Simulation summary

r²SCAN gives the 12 Zn atoms in a-InGaZnO (In:Ga:Zn = 1:4:1) (defect-free quenched configuration #6) (remark: not checked against measurements; a learned potential made the glass) a mean initial-state Zn 1s binding-energy shift (of the 9 bonded to 4 O, relative to the mean of all) of 0.01 eV and a mean initial-state Zn 1s binding-energy shift (of the 3 bonded to 5 O, relative to the mean of all) of -0.01 eV. r²SCAN predicts that the 28 Zn atoms in a-InGaZnO (In:Ga:Zn = 2:1:2) (defect-free quenched configuration #6) (remark: not checked against measurements; a learned potential made the glass) has a mean initial-state Zn 1s binding-energy shift (of the 23 bonded to 4 O, relative to the mean of all) of 0.04 eV and a mean initial-state Zn 1s binding-energy shift (of the 5 bonded to 5 O, relative to the mean of all) of -0.19 eV.